The (0001) face of hcp copper (thickness t = 6.2 Å) was studied in EAM (force field), where its surface energy equals 1.21 J/m2. Measurements on Cu (Fm-3m) find a mean surface energy of 1.78 J/m².
Within GGA-PBEsol, orthorhombic InGa2P3 (space group No. 44) is found to have a volume of 21.7 Å³/atom.
Within LDA, orthorhombic TiTaGe2Si2 (space group No. 22) is found to have a density of states within about 0.4 eV of the Fermi level of 0.308 states/eV per atom.
Within PBE+D3(BJ), a 2D sheet of trigonal InGaSSe (space group No. 156) (4-layer-thick film) is found to have a computed smallest direct gap of 0.896 eV.
The (010) surface of Ge2BiSbTe5 (space group Cm) (9.2 Å film) was studied in PET-OMat-S (machine-learned potential), where its surface energy equals 0.13 J/m2.
cubic ScAl3N4 (space group No. 221) was studied in MACE-MPA-0 (machine-learned potential), where its formation energy equals -1.27 eV/atom.
The (010) face of monoclinic Ga2AlP2As (space group No. 8) (thickness t = 5.9 Å) was studied in GGA-PBEsol, where its mean distance to the nearest neighbour equals 2.356 Å, its distance between the film's outermost nuclei equals 4.473 Å and its shortest distance between two atoms equals 2.320 Å.
Within GGA-PBE, a (100) film of LiNiP (about 8 Å thick (on the ordered crystal's own axes)) is found to have a density of states within about 0.2 eV of the Fermi level of 0.591 states/eV per atom.
Within vdW-DF-cx, orthorhombic MgCuZn (space group No. 74) is found to have a density of states within about 0.4 eV of the Fermi level of 0.255 states/eV per atom.
Cd2InSbS4Br2 (space group Cm) was studied in PET-MAD-S 1.6 (machine-learned potential), where its volume equals 27.0 Å³/atom.
Within PET-OMat-S (machine-learned potential), TiCrO4 (space group Cmmm) is found to have a volume of 10.4 Å³/atom.
monoclinic La2SeO6 (space group No. 15) was studied in GGA-PBEsol, where its mean distance from Se to its 4 nearest neighbours equals 1.660 Å.